First-principles data

rutile ZnF2 (P42/mnm), Ag substituting for Zn, under +1.6% of biaxial strain in the (001) plane, 25% Ag
functional: DFT-LDA
total spin magnetic moment of the cell: 1 μB
max. atomic spin moment ms: 0.551 μB